Computed values

At the HSE06 hybrid DFT level, Hg6SeSTe4 (space group Cm, No. 8) shows a mixing energy relative to Hg$_3$SeTe$_2$ and Hg$_3$STe$_2$ in the Cm structure of 0.897 meV per atom.